We ran HSE06 on CdS (P63mc, No. 186) and found that its calculated direct band gap is 2.15 eV. When CdS (sphalerite, F-43m) is measured, the band gap is 2.42 eV (298 K).
When Na3SmBr6 (R3, No. 146) is calculated with HSE06 (remark: 4f levels left out), the calculated direct band gap is 5.65 eV and the calculated electronic band gap Eg with SOC included is 5.35 eV.